Simulation summary

At the DFT (r2SCAN) level, a V$_{Sc}^{0}$ center (site 2 of 3) in InScN$_{2}$ (space group Cm) (calculated in a cell of 36 atoms) shows a total magnetic moment per cell of 3 μB and a largest atomic spin magnetic moment of 0.617 μB.
According to DFT (r2SCAN), Zr substituting for Nb in NbFeSb (space group F-43m) (1 in 8) (remark: doubtful: the moment doesn't fit the electron count, so bands are partly filled on this k-mesh) has a total magnetic moment per cell of 0.782 μB and a largest atomic spin magnetic moment of 0.269 μB.
At the PBE+D3(BJ) level, a Se$_{Ga}^{0}$ center (next to 1 Ga and 3 S) in Ga$_{2}$SeS (space group P-6m2) (calculated in a cell of 32 atoms) shows a total magnetic moment per cell of 0.999 μB and a largest atomic spin magnetic moment of 0.254 μB.
According to DFT (r2SCAN), a V$_{Mg}^{0}$ center (site 2 of 2) in Mg$_{2}$CdZn$_{2}$O$_{5}$ (space group Cm) (calculated in a cell of 30 atoms) has a total magnetic moment per cell of 2 μB and a largest atomic spin magnetic moment of 0.321 μB.
According to WC, a V$_{C}^{0}$ center (next to 3 C and 1 Si) in SiC$_{3}$ (space group R3m) (-0.75% biaxial strain in the (0001) plane (cubic {111}), 28-atom supercell) (remark: doubtful: the moment doesn't fit the electron count, so bands are partly filled on this k-mesh) has a total magnetic moment per cell of 0.713 μB and a largest atomic spin magnetic moment of 0.057 μB.
At the DFT (r2SCAN) level, a H$_{i}^{0}$ center in Li$_{2}$MgMn$_{3}$O$_{8}$ (space group R-3m) (calculated in a cell of 28 atoms) (remark: doubtful: the moment doesn't fit the electron count, so bands are partly filled on this k-mesh) shows a total magnetic moment per cell of 18.84 μB and a largest atomic spin magnetic moment of 3.111 μB.
At the DFT (LDA) level, an Ag$_{Cd}$ center in CsCdBr$_{3}$ (space group P6$_{3}$/mmc) (1 in every 6 substituted) (remark: doubtful) shows a total magnetic moment per cell of 1 μB.
At the DFT (r2SCAN) level, Bi substituting for Sn in chalcopyrite CdSnP2 (space group I-42d) (1 in 8) (remark: doubtful) shows a total magnetic moment per cell of 0.111 μB and a largest atomic spin magnetic moment of 0.012 μB.
At the DFT (PBE) level, a Si$_{B}$ center in CaB$_{2}$PtO$_{6}$ (space group R-3) (doped with 25% silicon) shows a total magnetic moment per cell of 1.001 μB and a largest atomic spin magnetic moment of 0.505 μB.
At the DFT (PBEsol) level, N substituting for O (next to 1 Al and 2 Ga) in GaAlO3 (space group P21) (5.56% N) shows a total magnetic moment per cell of 0.999 μB and a largest atomic spin magnetic moment of 0.539 μB.
At the PBE+D3(BJ) level, a C$_{N}$ center (site 1 of 2) in beta-Si$_{3}$N$_{4}$ (doped with 6.25% carbon) shows a total magnetic moment per cell of 1 μB and a largest atomic spin magnetic moment of 0.358 μB.
According to DFT (PBE), Ti-site vanadium in ZrTiS$_{4}$ (space group Pmmn) (1 in every 4 substituted) has a total magnetic moment per cell of 1 μB and a largest atomic spin magnetic moment of 0.860 μB.
At the DFT (PBEsol) level, a Zn$_{Al}$ center (site 2 of 3) in InAl$_{3}$O$_{6}$ (space group R3) (1 in every 12 substituted) shows a total magnetic moment per cell of 1 μB and a largest atomic spin magnetic moment of 0.088 μB.
According to DFT (PBEsol), a Cs$_{Ba}$ center in Ba$_{2}$ZrRuO$_{6}$ (space group P4/mmm) (1 in every 8 substituted) (remark: doubtful) has a total magnetic moment per cell of 3.412 μB.
At the DFT (PBE) level, C substituting for N (next to 3 Al and 3 Y) in YInAlN3 (space group P3m1) (1 in 12) (remark: doubtful) shows a total magnetic moment per cell of 0.989 μB.
According to LAK, a neutral As vacancy in Mg2AsI (space group R3m) (28-atom cell) (remark: doubtful) has a total magnetic moment per cell of 1 μB.
According to DFT (PBEsol), a F$_{O}$ center in monoclinic NaOH (25% F doping, +0.75% biaxial strain in the (010) plane) has a total magnetic moment per cell of 1 μB and a largest atomic spin magnetic moment of 0.248 μB.
According to PBE+D3, a V$_{Cs}^{0}$ center (site 2 of 2) in Cs$_{2}$Mg$_{2}$Br$_{3}$I$_{3}$ (space group P-6m2) (calculated in a cell of 30 atoms) (remark: doubtful: the moment doesn't fit the electron count, so bands are partly filled on this k-mesh) has a total magnetic moment per cell of 0.551 μB and a largest atomic spin magnetic moment of 0.063 μB.
According to DFT (PBE), a C$_{N}$ center (next to 5 Sc and 1 Y) in Y$_{2}$Sc$_{2}$InN$_{5}$ (space group I4/mmm) (doped with 20% carbon) (remark: doubtful) has a total magnetic moment per cell of 0.437 μB and a largest atomic spin magnetic moment of 0.145 μB.
According to r²SCAN+D3(BJ), In substituting for Sn (6-fold site) in Sn3N4 (space group I41/amd) (1 in 12) has a total magnetic moment per cell of 1 μB and a largest atomic spin magnetic moment of 0.106 μB.
According to DFT (PBEsol), a neutral Mg-on-Si antisite in MgSiO3 (space group C2/m) (30-atom cell) has a total magnetic moment per cell of 2 μB and a largest atomic spin magnetic moment of 0.478 μB.
According to DFT (PBEsol), a V$_{N}^{0}$ center in zinc-blende AlN (calculated in a cell of 54 atoms) (remark: doubtful: the moment doesn't fit the electron count, so bands are partly filled on this k-mesh) has a total magnetic moment per cell of 0.774 μB and a largest atomic spin magnetic moment of 0.016 μB.
At the DFT (PBE) level, a neutral S vacancy in ReSTe (space group I-4m2) (24-atom cell) (remark: doubtful) shows a total magnetic moment per cell of 0.259 μB and a largest atomic spin magnetic moment of 0.246 μB.
At the PBEsol+D3(BJ) level, a Bi$_{Si}$ center (site 1 of 2) in GeSi$_{3}$O$_{8}$ (space group Immm) (1 in every 9 substituted) (remark: doubtful) shows a total magnetic moment per cell of 0.332 μB and a largest atomic spin magnetic moment of 0.083 μB.